{"formula": "ZrTaCoSi2", "sg": "I-4m2, no. 119", "xc": "PBEsol+DMFT", "largest lasting moment of a d shell in the paramagnet [μB]": 0.644, "largest instantaneous moment of a d shell [μB]": 1.526}
{"formula": "TiMnO4", "sg": "P2/c, no. 13", "xc": "PBEsol+DMFT", "remark": "not the ground state", "largest lasting moment of a d shell in the paramagnet [μB]": 2.924, "largest instantaneous moment of a d shell [μB]": 3.124}
{"formula": "L10 FeNi", "sg": "P4/mmm", "case": "(110) surface, 5.2 Å film", "xc": "PBEsol+DMFT", "largest lasting moment of a d shell in the paramagnet [μB]": 2.657, "largest instantaneous moment of a d shell [μB]": 2.826}
{"formula": "Ta2WVS8", "sg": "Imm2, no. 44", "case": "neutral vacant S site (site 2 of 4), cell size N_atoms = 24", "xc": "PBEsol+DMFT", "largest lasting moment of a d shell in the paramagnet [μB]": 0.371, "largest instantaneous moment of a d shell [μB]": 1.853}
{"formula": "Fe3Co3Ni", "sg": "I4mm, no. 107", "case": "(110) surface, 3.5 Å thin film", "xc": "PBEsol+DMFT", "largest lasting moment of a d shell in the paramagnet [μB]": 2.736, "largest instantaneous moment of a d shell [μB]": 2.876}
{"formula": "L21 NbCo2Al", "case": "neutral vacant Al site, cell size N_atoms = 32", "xc": "PBEsol+DMFT", "largest lasting moment of a d shell in the paramagnet [μB]": 0.572, "largest instantaneous moment of a d shell [μB]": 1.715}
{"formula": "Ti2ZnAl3", "sg": "Cmmm", "case": "(100) surface, 3.8 Å film", "xc": "PBEsol+DMFT", "largest lasting moment of a d shell in the paramagnet [μB]": 0.503, "largest instantaneous moment of a d shell [μB]": 1.757, "mass enhancement of the quasiparticles": 1.351}
{"formula": "HNiOCl", "sg": "Cm, no. 8", "case": "substitutional Sb impurity at the Ni site, sublattice concentration 1/9", "xc": "PBEsol+DMFT", "largest lasting moment of a d shell in the paramagnet [μB]": 1.886, "largest instantaneous moment of a d shell [μB]": 1.917}
{"formula": "MnCoP6", "sg": "C2/m", "case": "neutral P-on-Co antisite, 32-atom cell", "xc": "PBEsol+DMFT", "largest lasting moment of a d shell in the paramagnet [μB]": 1.934, "largest instantaneous moment of a d shell [μB]": 2.443}
{"formula": "MnRu4Ge3", "sg": "I4/mmm, no. 139", "case": "substitutional Al impurity at the Ge site (14-fold site), sublattice concentration 1/12", "xc": "PBEsol+DMFT", "largest lasting moment of a d shell in the paramagnet [μB]": 3.337, "largest instantaneous moment of a d shell [μB]": 3.552}
{"formula": "NiGaO3", "sg": "R-3", "case": "(110) surface, 8.0 Å film", "xc": "PBEsol+DMFT", "largest lasting moment of a d shell in the paramagnet [μB]": 1.033, "largest instantaneous moment of a d shell [μB]": 1.354}
{"formula": "WV2O6", "sg": "P42/mnm", "xc": "PBEsol+DMFT", "largest lasting moment of a d shell in the paramagnet [μB]": 1.908, "largest instantaneous moment of a d shell [μB]": 2.153}
{"formula": "Y2CoAg", "sg": "P4/mmm, no. 123", "case": "(110) surface, 4.7 Å thin film", "xc": "PBEsol+DMFT", "largest lasting moment of a d shell in the paramagnet [μB]": 0.305, "largest instantaneous moment of a d shell [μB]": 1.439, "mass enhancement of the quasiparticles": 1.237}
{"formula": "TiWPt2Si4", "sg": "P4/mmm", "case": "neutral Pt vacancy (next to 2 Pt, 8 Si and 4 W), 32-atom cell", "xc": "PBEsol+DMFT", "largest lasting moment of a d shell in the paramagnet [μB]": 0.206, "largest instantaneous moment of a d shell [μB]": 1.642}
{"formula": "ZrNbSb", "sg": "Fmmm", "xc": "PBEsol+DMFT", "largest lasting moment of a d shell in the paramagnet [μB]": 0.058, "largest instantaneous moment of a d shell [μB]": 1.697, "mass enhancement of the quasiparticles": 1.052}
{"formula": "Hf2Zr3CrN6", "sg": "P-3m1, no. 164", "xc": "PBEsol+DMFT", "largest lasting moment of a d shell in the paramagnet [μB]": 1.905, "largest instantaneous moment of a d shell [μB]": 2.425}
{"formula": "Li8PtO6", "sg": "R-3, no. 148", "case": "substitutional Mn impurity at the Li site (12-fold site), 6.25% Mn-doped", "xc": "PBEsol+DMFT", "largest lasting moment of a d shell in the paramagnet [μB]": 3.891, "largest instantaneous moment of a d shell [μB]": 3.970}
{"formula": "Nb3Te4", "sg": "P63/m, no. 176", "case": "substitutional S impurity at the Te site (6-fold site), sublattice concentration 1/16", "xc": "PBEsol+DMFT", "largest lasting moment of a d shell in the paramagnet [μB]": 0.119, "largest instantaneous moment of a d shell [μB]": 1.738}
{"formula": "LiBa2RuO6", "sg": "Fm-3m, no. 225", "case": "(110) surface, 11.3 Å thin film", "xc": "PBEsol+DMFT", "largest lasting moment of a d shell in the paramagnet [μB]": 0.945, "largest instantaneous moment of a d shell [μB]": 1.858, "mass enhancement of the quasiparticles": 1.490}
{"formula": "Sr2MnPt3Si4", "sg": "P-4m2, no. 115", "case": "substitutional Ga impurity at the Si site (site 3 of 3), 12.5% Ga-doped", "xc": "PBEsol+DMFT", "largest lasting moment of a d shell in the paramagnet [μB]": 2.691, "largest instantaneous moment of a d shell [μB]": 3.084}
{"formula": "Co4Pt5", "sg": "I4/mmm, no. 139", "case": "substitutional Au impurity at the Pt site (next to 8 Co and 4 Pt), sublattice concentration 1/15", "xc": "PBEsol+DMFT", "largest lasting moment of a d shell in the paramagnet [μB]": 1.443, "largest instantaneous moment of a d shell [μB]": 1.861}
{"formula": "Fe2Co3", "sg": "R-3m, no. 166", "case": "(0001) surface, 10.1 Å thin film", "xc": "PBEsol+DMFT", "remark": "not the ground state", "largest lasting moment of a d shell in the paramagnet [μB]": 1.878, "largest instantaneous moment of a d shell [μB]": 2.450, "mass enhancement of the quasiparticles": 2.931}
{"formula": "FeRh2Ge", "sg": "I4/mmm, no. 139", "xc": "PBEsol+DMFT", "largest lasting moment of a d shell in the paramagnet [μB]": 2.773, "largest instantaneous moment of a d shell [μB]": 2.929}
{"formula": "Ti3AlN", "sg": "R-3m, no. 166", "xc": "PBEsol+DMFT", "largest lasting moment of a d shell in the paramagnet [μB]": 0.207, "largest instantaneous moment of a d shell [μB]": 1.608, "mass enhancement of the quasiparticles": 1.253}